Simulation summary

AlNi₃ in Pm-3m, random distribution of Al on the Ni sublattice, 5.8 per 100 lattice sites, or 8% of the Ni sites, begun with parallel moments; GGA-PBEsol (remark: any ferromagnetism of this host is weak, and may not be real); g(EF), electronic density of states per atom at the Fermi level 0.72 states/(eV atom)
CoSi in P2₁3, random distribution of interstitial oxygen, 3.1 per 100 lattice sites, begun with parallel moments; GGA-PBEsol; g(EF), electronic density of states per atom at the Fermi level 0.26 states/(eV atom)
AlCu₃ in Pmmn, freestanding 0.77-nm-diameter nanowire oriented along the [010] direction, with the a axis shorter than b, 20 atoms per repeat, as Al5Cu15; RPBE on rescaled r2SCAN geometries; g(EF), electronic density of states per atom at the Fermi level 0.526 states/(eV atom)
Al3Zr in I4/mmm, free-standing 1.22 nm thick (101) film, D023 structure, 25 atomic layers, both faces Al-terminated and cut 0.49 Å above the next Al layer; PBEsol + non-self-consistent spin-orbit coupling on rescaled r2SCAN geometries; g(EF), electronic density of states per atom at the Fermi level 0.678 states/(eV atom)
TaC in Fm-3m, self-supporting film (orientation (100), thickness 0.89 nm), 4 atomic layers; PBEsol + non-self-consistent spin-orbit coupling on rescaled r2SCAN geometries; g(EF), electronic density of states per atom at the Fermi level 0.307 states/(eV atom)
ScAl₂ in Fd-3m, random distribution of aluminum vacancies, 5.9 per 100 lattice sites, or 9% of the Al sites; LDA on PBEsol geometries; g(EF), electronic density of states per atom at the Fermi level 0.80 states/(eV atom)
Mo in Im-3m, randomly placed Ge atoms on Mo sites, 12.0 per 100 lattice sites; r2SCAN on PBEsol geometries; g(EF), electronic density of states per atom at the Fermi level 0.55 states/(eV atom)
NiAl in Pm-3m, randomly placed S atoms on Al sites, 6.1 per 100 lattice sites, or 12% of the Al sites; GGA-PBEsol (remark: many defects may have changed form on relaxing; not fully relaxed); g(EF), electronic density of states per atom at the Fermi level 0.39 states/(eV atom)
ScAl in Pm-3m, free-standing 4.06 nm thick (110) film, 17 atomic layers; RPBE on rescaled r2SCAN geometries; g(EF), electronic density of states per atom at the Fermi level 0.461 states/(eV atom)
NbP in I4₁md, self-supporting film (orientation (100), thickness 0.67 nm), 4 atomic layers, with 2.6 N atoms/nm² adsorbed in an ordered layer on the top face; RPBE on rescaled r2SCAN geometries (remark: functionals differ widely on its moments); Fermi-level DOS normalized per conductor atom 0.764 states/(eV atom)
Al3Ti in I4/mmm, free-standing 0.47 nm diameter [110] nanowire, D022 structure, 6 atoms per repeat, as Al4Ti2; RPBE on rescaled r2SCAN geometries (remark: partly reconstructed from the ideal cut); smearing-broadened DOS(EF) for an in-gap Fermi level 0.0612 states/(eV atom)
CoSi₂ in Fm-3m, random distribution of S on the Si sublattice, 2.9 per 100 lattice sites, or 4% of the Si sites; GGA-PBEsol; g(EF), electronic density of states per atom at the Fermi level 0.31 states/(eV atom)
Rh in Fm-3m, random distribution of I on the Rh sublattice, 5.8 per 100 lattice sites; LDA on PBEsol geometries; g(EF), electronic density of states per atom at the Fermi level 1.3 states/(eV atom)
AlRu in Pm-3m, random distribution of Pd on the Ru sublattice, 11.8 per 100 lattice sites, or 24% of the Ru sites; r2SCAN on PBEsol geometries; g(EF), electronic density of states per atom at the Fermi level 0.46 states/(eV atom)
Co₂Si in Pnma, random distribution of silicon vacancies, 3.1 per 100 lattice sites, or 9% of the Si sites, begun with parallel moments; LDA on PBEsol geometries (remark: any ferromagnetism of this host is weak, and may not be real); g(EF), electronic density of states per atom at the Fermi level 1.2 states/(eV atom)
VSi₂ in P6₂22, random distribution of silicon vacancies, 12.2 per 100 lattice sites, or 18% of the Si sites, begun with parallel moments; GGA-PBEsol (remark: the lattice partly rebuilt itself on relaxing; a cell changed shape, which a film might not allow); g(EF), electronic density of states per atom at the Fermi level 0.61 states/(eV atom)
CuAl2 in I4/mcm, randomly placed Ta atoms on Al sites, 11.9 per 100 lattice sites, or 18% of the Al sites; LDA on PBEsol geometries; g(EF), electronic density of states per atom at the Fermi level 0.40 states/(eV atom)
Ta2Si in I4/mcm, free-standing 0.85 nm diameter [001] nanowire, 18 atoms per repeat, as Ta12Si6; RPBE on rescaled r2SCAN geometries (remark: functionals differ widely on its moments); g(EF), electronic density of states per atom at the Fermi level 0.809 states/(eV atom)
Ru in P6₃/mmc, self-supporting film (orientation (11-20), thickness 0.68 nm), 5 atomic layers, with 5 O atoms/nm² adsorbed in an ordered layer on the top face; PBEsol on rescaled r2SCAN geometries (remark: functionals differ widely on its moments); Fermi-level DOS normalized per conductor atom 1.40 states/(eV atom)
NiSi in Pnma, randomly placed Ti atoms on Ni sites, 3.1 per 100 lattice sites, or 6% of the Ni sites; GGA-PBEsol; g(EF), electronic density of states per atom at the Fermi level 0.35 states/(eV atom)
HfN in Fm-3m, freestanding 1.28-nm-diameter nanowire oriented along the [110] direction, 36 atoms per repeat, as Hf18N18; RPBE on rescaled r2SCAN geometries (remark: another spin state competes); g(EF), electronic density of states per atom at the Fermi level 0.293 states/(eV atom)
Au in Fm-3m, free-standing 0.71 nm thick (111) film, 3 atomic layers, with 6.8 F atoms/nm² adsorbed in an ordered layer on the top face; PBEsol on rescaled r2SCAN geometries; Fermi-level DOS normalized per conductor atom 0.292 states/(eV atom)
Ta₂N in P-3m1, self-supporting film (orientation (0001), thickness 0.98 nm), 6 atomic layers, both faces Ta-terminated and cut 1.26 Å above the next N layer; PBEsol on rescaled r2SCAN geometries; g(EF), electronic density of states per atom at the Fermi level 0.504 states/(eV atom)
AlNb₃ in Pm-3n, random distribution of niobium vacancies, 6.2 per 100 lattice sites, or 8% of the Nb sites; LDA on PBEsol geometries; g(EF), electronic density of states per atom at the Fermi level 1.1 states/(eV atom)